Simulation summary

| formula | symmetry | case | functional | remark | result |
|---|---|---|---|---|---|
| copper dialuminide | I4/mcm, no. 140 | substrate-free layer, 3.11 nm thick, parallel to the (110) plane, atomic layers: 29, termination: Al on both faces, as-cut spacing to next Al layer: 1.35 Å, adsorbate: ordered O on top face, coverage: 4.9 atoms/nm², temperature: 300 K, transport direction: [11̄1̄] | PBEsol on rescaled r2SCAN geometries | not checked against measurements | ballistic electrical conductance per unit width with a rigid -0.2 eV shift of the Fermi level 25.1 G₀/nm; ballistic electrical conductance per unit width with a rigid -0.1 eV shift of the Fermi level 26.1 G₀/nm; ballistic electrical conductance per unit width with a rigid +0.1 eV shift of the Fermi level 24.9 G₀/nm; ballistic electrical conductance per unit width with a rigid +0.2 eV shift of the Fermi level 25.0 G₀/nm |
| Al₃Ir | P6₃/mmc, no. 194 | substrate-free layer, 0.83 nm thick, parallel to the (101̄0) plane, 7-atomic-layer slab, Al termination on both surfaces, 300 K, current ∥ [0001] | PBEsol on rescaled r2SCAN geometries | not checked against measurements | ballistic electrical conductance per unit width with a rigid -0.2 eV shift of the Fermi level 2.84 G₀/nm; ballistic electrical conductance per unit width with a rigid -0.1 eV shift of the Fermi level 2.27 G₀/nm; ballistic electrical conductance per unit width with a rigid +0.1 eV shift of the Fermi level 1.23 G₀/nm; ballistic electrical conductance per unit width with a rigid +0.2 eV shift of the Fermi level 2.05 G₀/nm |
| Al3Sc | Pm-3m | free-standing 1.3 nm thick (110) film, 9 atomic layers, both faces Al-terminated, with 4.2 H atoms/nm² adsorbed in an ordered layer on the top face, 300 K, current along [001] | r2SCAN | not checked against measurements | ballistic conductance divided by width (Gb/W) 9.33 G₀/nm; ballistic electrical conductance divided by cross-section area 0.556 ×10¹⁵ S/m²; conductance per unit cross section relative to bulk in the ballistic limit 0.957; CRTA conductivity divided by the bulk value at identical τ 0.649; ballistic conductance ratio G/G_clean (same crystallographic direction) 0.895 |
| Cu₃Al | Pmmn, no. 59 | substrate-free layer, 0.84 nm thick, parallel to the (100) plane, with a the shorter of a and b, 4 atomic layers, 300 K, current flowing along [001] | PBEsol on rescaled r2SCAN geometries | not checked against measurements | ballistic electrical conductance per unit width with a rigid -0.2 eV shift of the Fermi level 9.67 G₀/nm; ballistic electrical conductance per unit width with a rigid -0.1 eV shift of the Fermi level 9.64 G₀/nm; ballistic electrical conductance per unit width with a rigid +0.1 eV shift of the Fermi level 10.5 G₀/nm; ballistic electrical conductance per unit width with a rigid +0.2 eV shift of the Fermi level 10.1 G₀/nm |
| Al₃Hf | I4/mmm, no. 139 | substrate-free layer, 0.7 nm thick, parallel to the (112) plane, D022 structure, 3 atomic planes, 300 K, transport direction [11̄0] | r2SCAN | not checked against measurements | ballistic conductance divided by width (Gb/W) 4.82 G₀/nm; ballistic electrical conductance divided by cross-section area 0.530 ×10¹⁵ S/m²; conductance per unit cross section relative to bulk in the ballistic limit 1.14; CRTA conductivity divided by the bulk value at identical τ 0.543 |
| Al₂Sc | Fd3̄m, no. 227 | substrate-free layer, 1.83 nm thick, parallel to the (100) plane, 19 atomic planes, Al termination top and bottom, 300 K, I ∥ the less conductive in-plane <110> axis | r2SCAN | not checked against measurements | ballistic electrical conductance per unit width with a rigid -0.2 eV shift of the Fermi level 9.52 G₀/nm; ballistic electrical conductance per unit width with a rigid -0.1 eV shift of the Fermi level 9.06 G₀/nm; ballistic electrical conductance per unit width with a rigid +0.1 eV shift of the Fermi level 7.82 G₀/nm; ballistic electrical conductance per unit width with a rigid +0.2 eV shift of the Fermi level 7.78 G₀/nm |
| HfSi2 | Cmcm | free-standing 0.83 nm thick (110) film, 14 atomic layers, both faces Si-terminated and cut 0.38 Å above the next Si layer, 300 K, current along [1-10] | r2SCAN | not checked against measurements | ballistic conductance divided by width (Gb/W) 2.64 G₀/nm; ballistic electrical conductance divided by cross-section area 0.247 ×10¹⁵ S/m²; conductance per unit cross section relative to bulk in the ballistic limit 1.02; CRTA conductivity divided by the bulk value at identical τ 0.649 |
| ditungsten nitride | I4₁/amd, no. 141 | substrate-free layer, 0.75 nm thick, parallel to the (101) plane, [11̄1̄] transport at 300 K, slab of 12 atomic layers with two tungsten-terminated surfaces, each cleaved 0.94 Å above the subsurface N/W layer | PBEsol + non-self-consistent spin-orbit coupling on rescaled r2SCAN geometries | not checked against measurements; functionals differ widely on its moments | ballistic conductance divided by width (Gb/W) 4.17 G₀/nm; ballistic electrical conductance divided by cross-section area 0.431 ×10¹⁵ S/m²; conductance per unit cross section relative to bulk in the ballistic limit 0.533; CRTA conductivity divided by the bulk value at identical τ 0.294 |
| Al3Zr | I4/mmm | free-standing 0.83 nm thick (101) film, D023 structure, 17 atomic layers, both faces Al-terminated and cut 0.49 Å above the next Al layer, 300 K, current along [010] | RPBE on rescaled r2SCAN geometries | not checked against measurements | ballistic conductance divided by width (Gb/W) 4.05 G₀/nm; ballistic electrical conductance divided by cross-section area 0.375 ×10¹⁵ S/m²; conductance per unit cross section relative to bulk in the ballistic limit 0.878; CRTA conductivity divided by the bulk value at identical τ 0.409 |
| OsSi | Pm-3m | free-standing 0.62 nm thick (110) film, 3 atomic layers, 300 K, current along [001] | PBEsol on rescaled r2SCAN geometries | not checked against measurements | ballistic electrical conductance per unit width with a rigid -0.2 eV shift of the Fermi level 7.40 G₀/nm; ballistic electrical conductance per unit width with a rigid -0.1 eV shift of the Fermi level 8.52 G₀/nm; ballistic electrical conductance per unit width with a rigid +0.1 eV shift of the Fermi level 7.61 G₀/nm; ballistic electrical conductance per unit width with a rigid +0.2 eV shift of the Fermi level 7.80 G₀/nm |
| titanium disilicide | Fddd, no. 70 | substrate-free layer, 0.87 nm thick, parallel to the (111) plane, a the shortest and c the longest lattice parameter, 14-atomic-layer film, Si-terminated top and bottom by a cut 0.28 Å above the next Si layer, H coverage of 4.4 atoms/nm² as an ordered layer on the top face, temperature 300 K, transport direction [11̄0] | r2SCAN | not checked against measurements | ballistic electrical conductance per unit width with a rigid -0.2 eV shift of the Fermi level 3.93 G₀/nm; ballistic electrical conductance per unit width with a rigid -0.1 eV shift of the Fermi level 3.89 G₀/nm; ballistic electrical conductance per unit width with a rigid +0.1 eV shift of the Fermi level 3.49 G₀/nm; ballistic electrical conductance per unit width with a rigid +0.2 eV shift of the Fermi level 2.96 G₀/nm |
| Co | P63/mmc | free-standing 1.19 nm thick (0001) film, 6 atomic layers, with 9.6 H atoms/nm² adsorbed in an ordered layer on the top face, 300 K, current along [1-100] | r2SCAN on rescaled PBEsol geometries | not checked against measurements | ballistic conductance divided by width (Gb/W) 14.6 G₀/nm; ballistic electrical conductance divided by cross-section area 0.945 ×10¹⁵ S/m²; conductance per unit cross section relative to bulk in the ballistic limit 0.918; CRTA conductivity divided by the bulk value at identical τ 0.865; majority-spin ballistic conductance fraction G_maj/(G_maj + G_min) 52 % |
| tantalum carbide | Fm3̄m, no. 225 | substrate-free layer, 1.11 nm thick, parallel to the (110) plane, conduction along [11̄0] at 300 K, 7 atomic planes thick | PBEsol + non-self-consistent spin-orbit coupling on rescaled r2SCAN geometries | not checked against measurements | ballistic conductance divided by width (Gb/W) 7.82 G₀/nm; ballistic electrical conductance divided by cross-section area 0.551 ×10¹⁵ S/m²; conductance per unit cross section relative to bulk in the ballistic limit 0.510; CRTA conductivity divided by the bulk value at identical τ 0.238 |
| Pd₂Al₃ | P3̄m1, no. 164 | substrate-free layer, 1.48 nm thick, parallel to the (112̄0) plane, conduction along [0001] at 300 K, 7 atomic planes thick | PBEsol on rescaled r2SCAN geometries | not checked against measurements | ballistic conductance divided by width (Gb/W) 10.4 G₀/nm; ballistic electrical conductance divided by cross-section area 0.549 ×10¹⁵ S/m²; conductance per unit cross section relative to bulk in the ballistic limit 1.19; CRTA conductivity divided by the bulk value at identical τ 0.927 |
| niobium | Im3̄m, no. 229 | substrate-free layer, 1.82 nm thick, parallel to the (111) plane, conduction along [101̄] at 300 K, 19 atomic planes thick | RPBE on rescaled r2SCAN geometries | not checked against measurements; functionals differ widely on its moments | ballistic conductance divided by width (Gb/W) 15.1 G₀/nm; ballistic electrical conductance divided by cross-section area 0.640 ×10¹⁵ S/m²; conductance per unit cross section relative to bulk in the ballistic limit 0.349; CRTA conductivity divided by the bulk value at identical τ 0.152 |
| molybdenum phosphide | P6̄m2, no. 187 | substrate-free layer, 1.12 nm thick, parallel to the (101̄0) plane, thickness: 8 atomic layers, non-equivalent faces, top termination: P, top-side adsorbate: O (ordered, 9.7 atoms/nm²), T = 300 K, J ∥ [12̄10] | RPBE on rescaled r2SCAN geometries | not checked against measurements | ballistic conductance divided by width (Gb/W) 7.11 G₀/nm; ballistic electrical conductance divided by cross-section area 0.488 ×10¹⁵ S/m²; conductance per unit cross section relative to bulk in the ballistic limit 0.808; CRTA conductivity divided by the bulk value at identical τ 0.597; ballistic conductance ratio G/G_clean (same crystallographic direction) 0.871 |
| OsAl | Pm-3m | free-standing 1.91 nm thick (110) film, 9 atomic layers, 300 K, current along [1-10] | PBEsol on rescaled r2SCAN geometries | not checked against measurements | ballistic conductance divided by width (Gb/W) 23.3 G₀/nm; ballistic electrical conductance divided by cross-section area 0.948 ×10¹⁵ S/m²; conductance per unit cross section relative to bulk in the ballistic limit 0.692; CRTA conductivity divided by the bulk value at identical τ 0.510 |
| niobium phosphide | I4₁md, no. 109 | substrate-free layer, 1.84 nm thick, parallel to the (100) plane, conduction along [001] at 300 K, 11 atomic planes thick | r2SCAN | not checked against measurements; magnetic here, unlike the bulk, perhaps spuriously; functionals differ widely on its moments; very sensitive to the Fermi level | ballistic electrical conductance per unit width with a rigid -0.2 eV shift of the Fermi level 1.93 G₀/nm; ballistic electrical conductance per unit width with a rigid -0.1 eV shift of the Fermi level 2.48 G₀/nm; ballistic electrical conductance per unit width with a rigid +0.1 eV shift of the Fermi level 1.58 G₀/nm; ballistic electrical conductance per unit width with a rigid +0.2 eV shift of the Fermi level 2.11 G₀/nm |
| ZrSi2 | Cmcm | free-standing 2.48 nm thick (010) film, 16 atomic layers, both faces Si-terminated and cut 2.14 Å above the next Zr layer, 300 K, current along [100] | PBEsol on rescaled r2SCAN geometries | not checked against measurements | ballistic electrical conductance per unit width with a rigid -0.2 eV shift of the Fermi level 14.2 G₀/nm; ballistic electrical conductance per unit width with a rigid -0.1 eV shift of the Fermi level 13.6 G₀/nm; ballistic electrical conductance per unit width with a rigid +0.1 eV shift of the Fermi level 12.1 G₀/nm; ballistic electrical conductance per unit width with a rigid +0.2 eV shift of the Fermi level 12.9 G₀/nm |
| tantalum phosphide | I4₁md, no. 109 | substrate-free layer, 0.57 nm thick, parallel to the (001) plane, 4-atomic-layer asymmetric slab, ordered O adsorption on the Ta-terminated top side at 9 × 10¹⁴ atoms/cm², 300 K, conduction along the low-conductance in-plane <100> axis | r2SCAN | not checked against measurements | ballistic conductance divided by width (Gb/W) 2.83 G₀/nm; ballistic electrical conductance divided by cross-section area 0.384 ×10¹⁵ S/m²; conductance per unit cross section relative to bulk in the ballistic limit 7.52; CRTA conductivity divided by the bulk value at identical τ 6.75 |
| diplatinum silicide | I4/mmm, no. 139 | substrate-free layer, 0.61 nm thick, parallel to the (112) plane, conduction along [11̄0] at 300 K, 3 atomic planes thick | PBEsol + non-self-consistent spin-orbit coupling on rescaled r2SCAN geometries | not checked against measurements | ballistic electrical conductance per unit width with a rigid -0.2 eV shift of the Fermi level 2.46 G₀/nm; ballistic electrical conductance per unit width with a rigid -0.1 eV shift of the Fermi level 2.33 G₀/nm; ballistic electrical conductance per unit width with a rigid +0.1 eV shift of the Fermi level 2.79 G₀/nm; ballistic electrical conductance per unit width with a rigid +0.2 eV shift of the Fermi level 3.56 G₀/nm |
| triniobium aluminide | Pm3̄n, no. 223 | substrate-free layer, 0.64 nm thick, parallel to the (110) plane, 7 atomic layers thick, terminated on each side by Nb 0.92 Å above the next Al plane before relaxation, current in the [001] direction at 300 K | PBEsol + non-self-consistent spin-orbit coupling on rescaled r2SCAN geometries | not checked against measurements | ballistic conductance divided by width (Gb/W) 3.63 G₀/nm; ballistic electrical conductance divided by cross-section area 0.440 ×10¹⁵ S/m²; conductance per unit cross section relative to bulk in the ballistic limit 0.486; CRTA conductivity divided by the bulk value at identical τ 0.515 |
| Os₂Al₃ | I4/mmm, no. 139 | substrate-free layer, 2.2 nm thick, parallel to the (110) plane, conduction along [11̄0] at 300 K, 10 atomic planes thick | RPBE on rescaled r2SCAN geometries | not checked against measurements | ballistic conductance divided by width (Gb/W) 14.2 G₀/nm; ballistic electrical conductance divided by cross-section area 0.494 ×10¹⁵ S/m²; conductance per unit cross section relative to bulk in the ballistic limit 0.887; CRTA conductivity divided by the bulk value at identical τ 0.514 |
| molybdenum disilicide | I4/mmm, no. 139 | substrate-free layer, 1.13 nm thick, parallel to the (110) plane, thickness: 5 atomic layers, top-side adsorbate: ordered Cl at 5.6 atoms/nm², temperature: 300 K, transport direction: [11̄0] | RPBE on rescaled r2SCAN geometries | not checked against measurements | ballistic conductance divided by width (Gb/W) 5.43 G₀/nm; ballistic electrical conductance divided by cross-section area 0.368 ×10¹⁵ S/m²; conductance per unit cross section relative to bulk in the ballistic limit 3.18; CRTA conductivity divided by the bulk value at identical τ 2.07; ballistic conductance ratio G/G_clean (same crystallographic direction) 0.959 |
| Ta2Si | I4/mcm | free-standing 1.76 nm thick (101) film, 27 atomic layers, both faces Ta-terminated and cut 0.34 Å above the next Si layer, 300 K, current along [010] | RPBE on rescaled r2SCAN geometries | not checked against measurements | ballistic electrical conductance per unit width with a rigid -0.2 eV shift of the Fermi level 4.91 G₀/nm; ballistic electrical conductance per unit width with a rigid -0.1 eV shift of the Fermi level 4.67 G₀/nm; ballistic electrical conductance per unit width with a rigid +0.1 eV shift of the Fermi level 4.29 G₀/nm; ballistic electrical conductance per unit width with a rigid +0.2 eV shift of the Fermi level 4.84 G₀/nm |
| Mo3Si | Pm-3n | free-standing 0.74 nm thick (111) film, 11 atomic layers, both faces Si-terminated, 300 K, current along [10-1] | PBEsol + non-self-consistent spin-orbit coupling on rescaled r2SCAN geometries | not checked against measurements | ballistic electrical conductance per unit width with a rigid -0.2 eV shift of the Fermi level 3.32 G₀/nm; ballistic electrical conductance per unit width with a rigid -0.1 eV shift of the Fermi level 2.82 G₀/nm; ballistic electrical conductance per unit width with a rigid +0.1 eV shift of the Fermi level 2.08 G₀/nm; ballistic electrical conductance per unit width with a rigid +0.2 eV shift of the Fermi level 2.05 G₀/nm |
| Ta2N | P-3m1 | free-standing 0.49 nm thick (0001) film, 3 atomic layers, both faces Ta-terminated and cut 1.26 Å above the next N layer, 300 K, current along [1-100] | RPBE on rescaled r2SCAN geometries | not checked against measurements | ballistic conductance divided by width (Gb/W) 5.71 G₀/nm; ballistic electrical conductance divided by cross-section area 0.896 ×10¹⁵ S/m²; conductance per unit cross section relative to bulk in the ballistic limit 1.31; CRTA conductivity divided by the bulk value at identical τ 1.24 |
| Pt₂Al₃ | P3̄m1, no. 164 | substrate-free layer, 1.06 nm thick, parallel to the (011̄2) plane, conduction along [011̄1̄] at 300 K, 15 atomic planes thick | RPBE on rescaled r2SCAN geometries | not checked against measurements | ballistic electrical conductance per unit width with a rigid -0.2 eV shift of the Fermi level 5.22 G₀/nm; ballistic electrical conductance per unit width with a rigid -0.1 eV shift of the Fermi level 3.60 G₀/nm; ballistic electrical conductance per unit width with a rigid +0.1 eV shift of the Fermi level 3.75 G₀/nm; ballistic electrical conductance per unit width with a rigid +0.2 eV shift of the Fermi level 3.62 G₀/nm |
| tantalum nitride | P6̄m2, no. 187 | substrate-free layer, 0.72 nm thick, parallel to the (0001) plane, thickness 5 atomic layers, two Ta-terminated surfaces, plus an ordered top-side F adlayer, areal density 6.7 at./nm², T = 300 K, I ∥ [11̄00] | PBEsol on rescaled r2SCAN geometries | not checked against measurements; functionals differ widely on its moments | ballistic electrical conductance per unit width with a rigid -0.2 eV shift of the Fermi level 6.20 G₀/nm; ballistic electrical conductance per unit width with a rigid -0.1 eV shift of the Fermi level 5.45 G₀/nm; ballistic electrical conductance per unit width with a rigid +0.1 eV shift of the Fermi level 3.94 G₀/nm; ballistic electrical conductance per unit width with a rigid +0.2 eV shift of the Fermi level 3.38 G₀/nm |
| PdSi | Pnma | free-standing 0.69 nm thick (010) film, 4 atomic layers, 300 K, current along [001] | PBEsol on rescaled r2SCAN geometries | not checked against measurements | ballistic electrical conductance per unit width with a rigid -0.2 eV shift of the Fermi level 3.07 G₀/nm; ballistic electrical conductance per unit width with a rigid -0.1 eV shift of the Fermi level 3.44 G₀/nm; ballistic electrical conductance per unit width with a rigid +0.1 eV shift of the Fermi level 3.41 G₀/nm; ballistic electrical conductance per unit width with a rigid +0.2 eV shift of the Fermi level 3.60 G₀/nm |
| platinum silicide | Pnma, no. 62 | substrate-free layer, 1.79 nm thick, parallel to the (001) plane, 24 atomic layers thick, terminated on each side by Si 0.66 Å above the next Pt plane before relaxation, current in the [010] direction at 300 K | r2SCAN | not checked against measurements | ballistic electrical conductance per unit width with a rigid -0.2 eV shift of the Fermi level 11.8 G₀/nm; ballistic electrical conductance per unit width with a rigid -0.1 eV shift of the Fermi level 11.0 G₀/nm; ballistic electrical conductance per unit width with a rigid +0.1 eV shift of the Fermi level 9.88 G₀/nm; ballistic electrical conductance per unit width with a rigid +0.2 eV shift of the Fermi level 9.76 G₀/nm |
| ruthenium | P6₃/mmc, no. 194 | substrate-free layer, 0.68 nm thick, parallel to the (112̄0) plane, thickness: 5 atomic layers, top-side adsorbate: ordered O at 5 atoms/nm², temperature: 300 K, transport direction: [11̄00] | RPBE on rescaled r2SCAN geometries | not checked against measurements; functionals differ widely on its moments | ballistic electrical conductance per unit width with a rigid -0.2 eV shift of the Fermi level 5.07 G₀/nm; ballistic electrical conductance per unit width with a rigid -0.1 eV shift of the Fermi level 4.97 G₀/nm; ballistic electrical conductance per unit width with a rigid +0.1 eV shift of the Fermi level 4.81 G₀/nm; ballistic electrical conductance per unit width with a rigid +0.2 eV shift of the Fermi level 5.20 G₀/nm |